DFT results

* bare α-quartz SiO2(0001), closed by siloxane bridges, one impact of a neutral 25 eV Ne atom, incident along the normal, aimed at a point 0.1 Å from the highest Si atom, on a line that passes 1.57 Å from O at the top and 1.51 Å from O 0.1 Å below the top, slab at 0 K: r2SCAN molecular dynamics (remark: one trajectory, not a mean) kinetic energy of the atoms that stay (at the run's end, after 291 fs) 5.11 eV, gain in potential energy (at the run's end, after 291 fs) 5.90 eV, energy carried off by the damping that stands for the surrounding solid (at the run's end, after 291 fs) 8.33 eV
* bare Cu(111) surface, one impact of a neutral 25 eV F atom, incident along the normal, on a line that passes 0.71 Å from Cu at the top and 1.90 Å from Cu at the top, slab at 0 K: r2SCAN molecular dynamics (remark: one trajectory, not a mean) kinetic energy of the atoms that stay (at the run's end, after 524 fs) 4.04 eV, gain in potential energy (at the run's end, after 524 fs) 4.18 eV, energy carried off by the damping that stands for the surrounding solid (at the run's end, after 524 fs) 9.65 eV